Calculated properties

## MnF₂ (space group Pa3̄, No. 205)
r2SCAN+U results
formation energy: -2.94 eV per atom
expt.: MnF2 (P42/mnm): formation enthalpy -189 kcal/mol (single crystal, 298 K)

## Ag₂AuIn₄Sn₂ (space group P3̄m1, No. 164)
DFT-r2SCAN results
formation energy: -0.09 eV per atom

## SrCaGe (space group Pnma)
DFT-r2SCAN results
formation energy: -0.63 eV per atom

## Gd₂O₂Se (space group P3̄m1, No. 164)
DFT-HSE06 results
formation energy: -3.20 eV per atom

## CaPb₂WO₆ (space group R3, No. 146)
DFT-r2SCAN results
formation energy: -2.18 eV per atom

## NiAlP (space group Pnma, No. 62)
DFT-PBE results
formation energy: -0.47 eV per atom

## Mn₃Co₆Sn₂As (space group Cmmm, No. 65)
DFT-r2SCAN results
formation energy: -0.17 eV per atom

## Mn₄Si (space group R3̄m, No. 166)
DFT-r2SCAN results
formation energy: -0.01 eV per atom

## LaCeOs₄ (space group R3̄m, No. 166)
DFT-r2SCAN results
formation energy: -0.13 eV per atom

## CaYRu₂O₆ (space group Amm2, No. 38)
DFT-r2SCAN results
formation energy: -2.26 eV per atom

## CoFe₂Se₄ (space group C2/m, No. 12)
DFT-r2SCAN results
formation energy: -0.29 eV per atom

## Au₃Mo₂F₂₀ (space group P4/m, No. 83)
r2SCAN+U results
formation energy: -1.85 eV per atom

## La2Ti2O7 (space group Cmc21)
DFT-r2SCAN results
formation energy: -3.63 eV per atom

## Zr₂OSe₃ (space group R3̄m, No. 166)
r2SCAN+rVV10 results
formation energy: -2.09 eV per atom

## LaCuO₂ (space group Pa3̄, No. 205)
DFT-PBE results
formation energy: -2.15 eV per atom

## UPTe (space group I4/mmm)
DFT-PBE results
formation energy: -0.76 eV per atom